Computed values

PET-OMat-S (machine-learned potential) gives tetragonal Ti4MoPt3 (P4/mmm) a volume of 16 Å³/atom.